Task: estimate the r2SCAN result for a (113)-oriented AgAu5Ge surface (P4/mmm, #123).
Answer: work function Φ 4.91 eV

Task: estimate the r2SCAN+rVV10 result for a (0001)-oriented 1T-MoS2 surface.
Answer: work function Φ 5.32 eV
Experimentally, MoS2 (P63/mmc) has a work function of 4.6 eV (bare flake, before TiO2 deposition, UPS).